Computed values

Crystal, Symmetry, Case, Method, Remark, Result
ordered In0.25Ga0.75Te, "P3m1, No. 156", "(0001) biaxial strain, ε∥ = +1.6%, ε⊥ = 0", LDA, -, calculated band gap 0.0 eV
MgSnO3, "I4/mcm, No. 140", fixed MgTiO3 cell, PBE, -, mean distance to the nearest neighbour 2.000 Å; mean distance from the Sn site to its 6 nearest neighbours 1.966 Å
Ga3As2Sb, "P2/m, No. 10", -, LDA, -, density of states within about 0.4 eV of the Fermi level 0.508 states/eV per atom
Ga2AlAs2Sb, P3m1, -, r2SCAN, -, lattice constant a 4.121 Å; lattice constant c 10.12 Å; density 4.888 g/cm³; mean distance to the nearest neighbour 2.485 Å; shortest distance from Ga to its first shell of neighbours 2.447 Å; longest distance from Ga to its first shell of neighbours 2.578 Å
TiSiN2O, "Cc, No. 9", at a pressure of 4 GPa, MS2, -, hole mass (harmonic mean over directions) 2.418 m_e
ordered PdGe0.5Si0.5, "P2_1/m, No. 11", -, r2SCAN, -, density of states within about 0.2 eV of the Fermi level 0.269 states/eV per atom
Mg2AuCd, Fm-3m, -, SCAN, -, volume 18 Å³/atom
MoReS2Te2, -, 2D slab, PBE, doubtful, work function 3.7 eV
Au8O3S, "P-42m, No. 111", (001) in-plane biaxial strain of -1.6%, PBEsol, -, electron effective mass 0.59 m_e
ordered Ga0.5In0.5N, "P3m1, No. 156", -, optB88-vdW, -, volume 14 Å³/atom
ordered Ga0.5Al0.5Sb, "Cm, No. 8", -, PBE, -, volume 30 Å³/atom
Mn3OF5, "P-1, No. 2", (001) in-plane biaxial strain of +3%, PBEsol, not the ground state, "density of states within about 0.4 eV of the Fermi level 0.182 states/eV per atom; spin polarisation near the Fermi level 99.92 %; largest spin moment on one atom 4.101 μB; energy relative to the unstrained cell 10.37 meV/atom; mean in-plane stress, positive in tension 4.379 GPa"